Simulation summary

* MgCuIn4 (space group I4/mcm): SCAN+rVV10 D(E) averaged from about 0.4 eV below to about 0.4 eV above EF 0.276 states/eV per atom
* MoAl5 (space group P6322, No. 182), germanium atom occupying an aluminum lattice site (Ge_Al) (site 2 of 3), substituted fraction x = 1/30: DFT-PBEsol D(E) averaged from about 0.4 eV below to about 0.4 eV above EF 0.208 states/eV per atom
* HfCuAl5 (space group P4/mmm): r2SCAN-L D(E) averaged from about 0.4 eV below to about 0.4 eV above EF 0.416 states/eV per atom
* LaNiO3 (space group R-3c), Al substituting for Ni, 1 in 8: DFT-PBEsol D(E) averaged from about 0.4 eV below to about 0.4 eV above EF 0.317 states/eV per atom, degree of spin polarisation around EF -7.89 %, net spin magnetic moment per cell 1.558 Bohr magnetons, max. atomic spin moment ms 0.188 Bohr magnetons